First-principles data

## baddeleyite-type HfO₂, Zr incorporated on the Hf sublattice, net spin 0 μB at charge 0 and 1 μB at charge -1
HSE results
mass-weighted displacement ΔQ between the charge states (0/-1): 1.77 amu^½ Å
largest displacement of an atom between the charge states (0/-1): 0.18 Å

## bare, unpassivated (110) RuAl, surface Al atom (bonded to 6 Ru and 4 Al, and to C of the adsorbate; level with the adsorbate-free surface's top heavy atom) beside reacted Pt(MeCp)Me3 (split into C8H12Pt (on Al and Ru), CH3 (on Al and Ru) and H (on Ru)), coverage 1.00 per nm²
RPBE ΔSCF on r²SCAN+rVV10 geometries results
remark: its lab check passed, but had no case like this; other products may be lower
core-level Al 2p3/2 binding-energy shift (relative to the substrate's own line): 0.57 eV

## the gas-phase silylation MoH2Cp2 + SiH2Cl2 → MoH(SiHCl2)Cp2 + H2
ωB97X-D3(BJ) results
reaction entropy at 298 K and 1 bar: -50.3 J/(mol K)
zero-point contribution to the reaction enthalpy: -11.3 kJ/mol

## InGaZnO₄ with an amorphous structure, In atom (bonded to 6 O; 3.25 Å from the defect) at interstitial H (charge -1; as H on metal; nearest metals Zn at 1.6 Å, Zn at 1.8 Å, Ga at 2.6 Å, Zn at 2.7 Å and In at 3.2 Å)
HSE06 on r²SCAN geometries results
remark: such values missed their lab check, which had only other elements; a learned potential made the glass; usually not the lowest form at this charge
quadrupole coupling C_Q of ¹¹⁵In: -208 MHz